Relaxed structures from a DFT study of one Kr atom in amorphous Ga2O3

They can include metastable forms, forms that only their symmetry keeps from distorting, and reference structures, such as a clean host or a free molecule. Many lattices were held, and may come from another functional. Learned potentials proposed many of the starting structures, and made any amorphous part.

A cell of the film (42 Ga and 63 O atoms), relaxed in r2SCAN+rVV10:
105
Lattice="10.8841 0.0371 -0.0836 0.0385 10.5013 -0.0126 -0.0799 -0.0118 10.5327" pbc="T T T"
O 5.532 2.446 -0.002
O 3.381 4.285 0.115
O 9.602 5.094 0.101
Ga 5.796 0.464 0.206
O 8.672 9.293 0.218
O 6.501 5.309 0.293
O 1.959 6.907 0.256
Ga 6.068 7.167 0.799
O 2.187 2.06 0.916
O 5.717 9.237 1.002
Ga 6.243 3.708 1.199
Ga 10.394 9.015 1.219
O 0.788 10.353 1.169
Ga 3.216 7.286 1.537
O 7.125 0.684 1.59
Ga 8.711 1.552 1.585
O 8.018 3.339 1.578
O 0.728 4.773 1.591
Ga 2.496 4.084 1.751
Ga 9.764 4.158 1.761
O 7.691 7.393 1.872
Ga 2.399 0.515 1.968
Ga 7.551 9.321 1.978
O 10.249 2.355 2.322
O 4.873 3.954 2.409
O 4.944 7.098 2.444
O 3.016 9.041 2.354
O 4.217 0.842 2.491
O 0.569 7.908 2.516
Ga 4.814 9.51 2.633
O 9.303 9.854 2.635
O 2.702 5.836 2.732
O 9.732 5.547 3.031
Ga 0.699 6.118 3.044
O 2.643 3.184 3.398
Ga 4.389 2.419 3.536
Ga 4.863 5.565 3.461
Ga 8.209 6.511 3.522
O 6.341 9.306 3.539
O 1.572 0.468 3.662
O 6.76 5.33 3.819
Ga 1.506 9.095 3.763
Ga 0.236 1.76 3.981
O 6.254 2.328 4.051
Ga 9.403 9.586 4.518
O 8.308 7.997 4.625
O 0.527 3.407 4.762
Ga 7.037 3.805 4.922
Ga 2.234 4.317 4.9
O 1.068 5.886 4.94
O 10.122 0.78 5.032
O 0.124 8.686 5.002
O 8.703 3.067 5.113
O 4.069 5.022 5.061
O 2.684 8.312 5.096
Ga 6.761 8.812 5.336
Ga 5.91 1.069 5.436
O 4.163 1.888 5.354
O 7.841 10.382 5.438
Ga 10.035 4.304 5.569
O 8.954 5.763 5.562
O 5.262 9.888 5.773
Ga 1.134 7.454 5.929
Ga 8.696 1.424 6.092
Ga 3.611 9.35 6.278
O 6.474 4.694 6.507
O 6.899 1.951 6.7
O 2.518 3.828 6.7
Ga 7.645 6.156 6.749
O 6.4 7.558 6.739
Ga 4.611 4.641 6.857
O 2.728 0.306 7.02
Ga 3.3 2.083 6.984
O 10.442 3.814 7.312
O 1.224 7.779 7.66
O 9.288 1.249 7.832
O 4.742 3.017 7.923
O 3.927 8.78 8.05
O 4.276 5.95 8.108
Ga 1.24 3.666 8.24
O 9.211 9.104 8.183
Ga 6.382 2.308 8.449
O 8.447 6.219 8.435
Ga 5.256 7.551 8.398
O 2.388 2.22 8.677
Ga 9.529 2.855 8.675
Ga 0.135 8.739 8.683
Ga 2.878 10.197 8.793
O 1.379 5.331 8.95
O 7.793 3.416 8.999
O 6.725 0.558 9.14
Ga 8.54 0.114 9.19
O 1.06 10.268 9.178
Ga 8.502 7.866 9.428
Ga 3.086 5.889 9.621
O 6.653 7.733 9.584
O 0.183 2.928 9.733
Ga 7.899 5.077 9.782
O 3.885 0.482 10.09
Ga 3.54 2.45 10.131
O 10.383 7.684 10.113
Ga 0.503 1.239 10.447
O 9.413 1.242 10.426
Ga 0.329 5.89 10.415
O 4.289 7.13 10.449
